Calculated properties

Task: estimate the PBEsol result for RuInSn (P4/mbm, no. 127) (superlattice, 1/1 stacking).
Answer: volume 19.9 A^3/atom

Q: What does PBEsol give for Pd2Pt2NiCu3 (P4/mmm, no. 123) (superlattice, 2/2 stacking)?
A: The bulk modulus B is 211 GPa.

Q: What does HSE06+D3 give for a 2D sheet of boron monoselenide (180°-twisted bilayer, Se-on-Se stacking)?
A: The a is 3.218 Å, the average nearest-neighbor distance ⟨dNN⟩ is 1.894 Å, the thickness d from the bottommost to the topmost atom is 11.28 Å and the vertical separation of the two layer centers is 7.712 Å.

Q: What does r²SCAN0 give for Cs3CuAgI (P4/mmm, no. 123) (superlattice, 1/1 stacking)?
A: The computed VBM–CBM gap is 0.90 eV.

Task: estimate the r2SCAN result for Sc2SiSe (Cmcm, no. 63).
Answer: density of states N(E) averaged over approximately EF ± 0.4 eV 0.466 states/eV per atom

Q: What does r2SCAN give for CuBS2 (I-42d)?
A: The ΔEf is -0.46 eV atom⁻¹.

Q: What does r2SCAN give for OsCoSn4 (I422, no. 97)?
A: The density of states N(E) averaged over approximately EF ± 0.4 eV is 0.603 states/eV per atom.

Q: What does LDA (VWN) give for B19 TiAu martensite?
A: The computed VBM–CBM gap is 0.00 eV.

Q: What does BLYP+U+SOC give for LaAmI6 (P-6, no. 174) (superlattice, 1/1 stacking)?
A: The net magnetic moment μ is 0.68 Bohr magnetons per atom.

Task: estimate the r2SCAN result for BaSrFeRuO6 (R-3m, no. 166) (superlattice, 2/2 stacking).
Answer: max. atomic spin moment ms 3.999 μ_B

Q: What does MACE-MPA-0 (machine-learned potential) give for tungsten diboride (R-3m, no. 166)?
A: The ΔEf is -0.36 eV atom⁻¹.

Q: What does r2SCAN give for GeSeS (P-4m2, no. 115) (superlattice, 2/2 stacking) (remark: doubtful: it includes the strain energy of another functional's geometry)?
A: The ΔEf is -0.31 eV atom⁻¹.

Q: What does LDA give for LuGe (Cmcm)?
A: The density of states N(E) averaged over approximately EF ± 0.4 eV is 0.462 states/eV per atom.

Q: What does PBEsol give for scheelite-type CaMoO4 (I41/a)?
A: The electron band mass is 2.58 m0.

Task: estimate the LDA result for Ti2Si (P4/nmm, no. 129).
Answer: volume 14.9 A^3/atom

Q: What does WC give for Rb2Pt3Se2S2 (Fmm2, no. 42) (superlattice, 1/1 stacking) (remark: doubtful: it includes the strain energy of another functional's geometry)?
A: The ΔEf is -0.69 eV atom⁻¹.